Calculated properties

At the r²SCAN level, Li3N-type Na$_{3}$N shows a mean atoms-in-molecules (AIM) charge on Na of 0.74 e and a mean atoms-in-molecules (AIM) charge on N of -2.22 e.